| compound | symmetry | case | functional | remark | result |
|---|---|---|---|---|---|
| SiO2 on Si3N4 | - | Si dangling bond (backed by three N) with added Br (charge 0; 2.6 Å into the amorphous Si3N4 from the interface; nearest its centre are Br at 1.1 Å, Si at 1.1 Å and N at 2.3 Å) in a stack | PBEsol on HSE06 geometries | atoms' shifts narrowly missed their lab check; one small model of the interface | defect-induced Si 2p BE shift in the initial-state approximation (one atom, 1.1 Å from the defect center) 0.79 eV; defect-induced N 1s core-level binding energy shift (initial-state approximation, single atom at 2.3 Å from the defect centre, lower-valued of 2 groups there) 0.12 eV; defect-induced initial-state N 1s binding-energy shift for one atom 2.3 Å from the defect center (higher-valued of 2 site types at that distance) 0.18 eV; defect-induced N 1s BE shift in the initial-state approximation (one atom, 2.4 Å from the defect center) 0.18 eV; defect-induced O 1s BE shift in the initial-state approximation (one atom, 2.9 Å from the defect center) -0.13 eV; defect-induced Si 2p BE shift in the initial-state approximation (one atom, 3.0 Å from the defect center) 0.00 eV |
| Nb4N3 (niobium nitride) | I4/mmm, no. 139 | vacancy-assisted potassium migration, substitutional on the Nb site, paired with V_Nb | RPBE on r2SCAN geometries | the same calculation in r2SCAN missed its lab check | activation energy for diffusion with a frozen-in vacancy concentration 3.26 eV |
| amorphous indium gallium zinc oxide with an atomic ratio of In:Ga:Zn = 2:1:1 | - | Ga atom (bonded to 4 O; to 5 O without the defect; 2.17 Å from the defect) at an O vacancy (charge +2; the missing O was bonded to 1 In, 2 Ga and 1 Zn; nearest metals In at 1.9 Å, Ga at 2.2 Å, Zn at 2.2 Å, Ga at 2.3 Å and Zn at 2.9 Å) | HSE06 on r2SCAN geometries | such values missed their lab check; a learned potential made the glass | ⁷¹Ga quadrupole coupling constant (C_Q) -10.7 MHz |
| hydroxylated wurtzite ZnO(0001) surface with 5.6 OH per nm² in bridge sites | - | Zr atom (in C9H17N2Zr; bonded to 2 N and 5 C, and to 2 O of the surface) of the adsorbed product of the step O-H* + ZrCp(NMe2)3 → O-Zr(C5H5)(NMe2)2* + HNMe2, θ = 0.92 nm⁻² | r2SCAN ΔSCF on r2SCAN+rVV10 geometries | not checked against measurements; the slab has an unscreened polarization field; the product may have lower forms; less sure for a transition metal in a compound | Zr 3d5/2 core-level binding-energy shift relative to Zr bonded to 3 N and 5 C in gaseous ZrCp(NMe2)3 -1.60 eV; initial-state part of the Zr 3d5/2 shift (relative to Zr bonded to 3 N and 5 C in gaseous ZrCp(NMe2)3) -0.82 eV; final-state (screening) part of the Zr 3d5/2 shift (relative to Zr bonded to 3 N and 5 C in gaseous ZrCp(NMe2)3) -0.78 eV |
| hydroxylated monoclinic ZrO2 (-111) facet with 4.5 μ-OH groups per nm² | - | surface O atom (bonded to H and 2 Zr; donating an H bond to Cl; 0.3 Å below the adsorbate-free surface's top heavy atom) beside intact adsorbed BCl3, θ = 0.75 nm⁻² | r2SCAN ΔSCF on r2SCAN+rVV10 geometries | its lab check passed, but had no case like this; a bond of the surface opens | O 1s BE (vs. E_vac of the adsorbate-free surface, one-point calibration to experiment) 535.59 eV; O 1s core-level shift with respect to the substrate line 0.93 eV; O 1s CLS in the initial-state approximation, relative to the substrate peak 0.07 eV; final-state component of the O 1s CLS (referenced to the substrate line) 0.86 eV |
| rutile titanium dioxide | - | Al_{Ti} defect, spin-polarized, total moment 2 μB at charge state +1 and 1 μB at charge state 0 | HSE06 + one-dimensional multiphonon theory | the carrier changes its orbital on the way; depends on the cell's size; the host also self-traps holes; from an extrapolated curve; such values missed their lab check badly, and real capture can be far faster | direct nonradiative multiphonon hole capture cross section at T = 300 K, initial charge state 0 7.9e-17 cm²; direct nonradiative multiphonon hole capture cross section at T = 150 K, initial charge state 0 2.2e-18 cm²; direct nonradiative multiphonon hole capture cross section at T = 450 K, initial charge state 0 3.6e-16 cm²; direct multiphonon rate coefficient for hole capture at T = 300 K into the defect with initial charge q = 0 5.7e-10 cm³/s; apparent activation energy E_σ for hole capture at charge 0, from the cross-section near 300 K 0.11 eV |
| Al2O3 on SiO2 (both amorphous) | - | O atom (bonded to 2 Si at 1.73 to 1.77 Å and 1 Al at 1.81 Å; 3.3 Å from the defect's centre; 1.4 Å into the amorphous SiO2 from the interface) at an O vacancy with added H (charge +3; 0.6 Å into the amorphous Al2O3 from the interface) in a stack | PBEsol ΔSCF on HSE06 geometries | atoms' shifts narrowly missed their lab check; one small model of the interface; includes a wider rearrangement of the stack; atoms move off their sites; the passivant doesn't stay bonded at the defect; includes this model's interface dipole | ΔBE(O 1s) vs. the interior mean of defect-free amorphous Al2O3 3.95 eV; O 1s initial-state shift with respect to the average binding energy in the interior of the amorphous Al2O3 without the defect 3.65 eV; core-hole relaxation contribution to the O 1s chemical shift vs. the defect-free a-Al2O3 interior average 0.30 eV |
| a-HfO2 with OH at 6.7 per nm², then fluorine-substituted (F for OH, 3.3 per nm²) | - | recoil ejection of F from the surface, F sitting 1.93 Å below the top atom, 2-fold coordinated to substrate Hf, kicked straight out along the normal, lateral cell area 1.19 nm², 0 K | r2SCAN+rVV10 on r2SCAN geometries | not checked against measurements; a learned potential made the glass | single-point removal energy of neutral F with no geometry optimization 7.70 eV |